Calculated properties

BaPbZr2O6 [Amm2] / MACE-MPA-0 (machine-learned potential) (remark: without LO-TO splitting) / highest zone-center phonon: 701 cm⁻¹
VMnZn6 [P4/mmm, no. 123] / MACE-MPA-0 (machine-learned potential) (remark: without LO-TO splitting) / highest zone-center phonon: 232 cm⁻¹
PbSi4C5 [I-4, no. 82] / PET-MAD-S 1.6 (machine-learned potential) (remark: without LO-TO splitting) / highest zone-center phonon: 811 cm⁻¹
TiNbCo4 [R-3m, no. 166] / PET-OMat-S (machine-learned potential) (remark: without LO-TO splitting) / highest zone-center phonon: 359 cm⁻¹